crystal & space group & system & lab value & functional & calculated band gap [eV] \\
\hline
strontium bismuth iodide (Sr$_{2}$BiI) & No. 166 & - & - & r2SCAN & 1.40 \\
Sr$_{2}$Ca$_{2}$PBiO & No. 107 & - & - & LDA & 0.92 \\
C$_{10}$H$_{5}$F$_{5}$Fe & No. 11 & - & - & LDA & 2.70 \\
gold tin antimonide (Au$_{2}$SnSb) & No. 123 & - & - & revTPSS & 0.00 \\
CO2 & Pbcn & at 1.5 GPa & - & rVV10 & 6.33 \\
lead bismuth tantalum oxide (Pb$_{2}$BiTaO$_{6}$) & No. 123 & - & - & PBEsol & 0.00 \\
Ca$_{2}$YSbO$_{6}$ & No. 225 & - & - & r2SCAN & 4.19 \\
intermetallic WIr$_{4}$Ag$_{3}$ & No. 139 & - & - & WC & 0.00 \\
Hf$_{3}$S$_{2}$Se$_{2}$Te$_{2}$ & No. 156 & +1.8% shear strain between [1-100] and [0001] & - & v2-sregTM & 0.00 \\
intermetallic Ba$_{5}$Ga$_{5}$Sn & No. 187 & - & - & AM05 & 0.00 \\
cadmium sulfide (CdS) & No. 156 & on the lattice of HgS & unstrained CdS (wurtzite, zincblende): band gap = 2.42 eV (300 K, direct) & HSE06 & 2.08 \\
Ti$_{4}$AlSiC$_{2}$ & No. 187 & - & - & HSE06 & 0.00 \\